Sn3Ge2SiN8 [Pm] (-1.5% uniaxial strain along [100]) was studied in PBE, where its lattice parameter a equals 8.147 Å, its cell parameter along the b axis equals 3.256 Å, its cell parameter along the c axis equals 8.335 Å, its mass density equals 5.393 g/cm3, its average nearest-neighbor distance equals 1.895 Å and its min. N–1NN distance equals 1.745 Å.